Calculated properties

According to AM05, the barium calcium technetium oxide Ba2CaTcO6 (space group I4/m) has an electronic DOS in a window of about ±0.2 eV centered on the Fermi energy of 0.497 states/eV per atom.
At the r²SCAN level, intermetallic AgCu4NiAl2 (space group Pm) shows an electronic DOS in a window of about ±0.2 eV centered on the Fermi energy of 0.338 states/eV per atom.
According to OFR2, intermetallic GdRhGa (space group P-62m) has an electronic DOS in a window of about ±0.2 eV centered on the Fermi energy of 0.641 states/eV per atom, a spin polarisation near the Fermi level of -4.62 % and a highest spin magnetic moment among all atomic sites of 6.680 μB.
According to PBEsol+U, the yttrium aluminum silicide YAlSi2 (space group P-3m1) has an electronic DOS in a window of about ±0.2 eV centered on the Fermi energy of 0.276 states/eV per atom.